rev-vdW-DF2 run on Sc(CH3NC(CH3)NCH2)(Me-amd)2 adsorbed on Al/Sc-terminated Al3Sc(111), Me-amd: N,N'-dimethylacetamidinate finished: minimum bond length from adsorbed-species scandium to surface aluminum = 2.97 Å, nearest-neighbour distance from adsorbate Sc to surface Sc = 3.66 Å, minimum bond length from adsorbed-species carbon to surface aluminum = 2.25 Å, minimum bond length from adsorbed-species carbon to surface scandium = 2.53 Å, minimum bond length from adsorbed-species hydrogen to surface scandium = 2.25 Å, minimum bond length from adsorbed-species nitrogen to surface aluminum = 1.98 Å